First-principles data

trigonal Mo₂SeS₃ (P3m1, #156), (0001) plane strained biaxially by +0.8% by GFN1-xTB (tight binding) (remark: doubtful: it relaxed to a cell whose proportions differ from the given one's by over 8%) => electron effective mass 0.79 electron masses
triclinic Hf₃ZrO₈ (P1, #1) by PBE => bulk modulus 193 GPa